Computed values

surface reaction CH3CH(CH3)OH_ads → CH3CH(CH2)OH_ads + H_ads on Rh(111) with 9.9 × 10¹⁴ cm⁻² of preadsorbed CO, surface cell area 1.01 nm²; rev-vdW-DF2 (remark: this method missed its lab check on clean surfaces' barriers); activation barrier from the adsorbed reactant 0.78 eV; energy of the transition state less that on the clean surface, both relative to the gas 0.20 eV
elementary step CH3C(CH3)NC(CH3)N* → CH3C(CH3)N* + CH3CN* on CoSi(100) with mixed Co/Si termination; RPBE//rev-vdW-DF2; activation barrier from the adsorbed reactant 0.76 eV
surface decomposition of SiHN(CH3)2* to SiN(CH3)2* + H* on the Si termination of tetragonal-phase MoSi2(112); RPBE//rev-vdW-DF2 (remark: the surface itself rearranges; a lower path, on which other bonds change too, may exist; the barrier may be too low, as DFT didn't follow the whole path); activation barrier from the adsorbed reactant 0.66 eV
reaction Ti(N(CH3)2)3(Cp)* → Ti(CH3NCH2)(N(CH3)2)2(Cp)* + H* on Si-terminated TiSi(210) (axes b < c < a); optB88-vdW//rev-vdW-DF2 (remark: the same calculation in rev-vdW-DF2 missed its lab check); activation barrier from the adsorbed reactant 0.84 eV; energy of the transition state relative to the gas-phase reactant -0.50 eV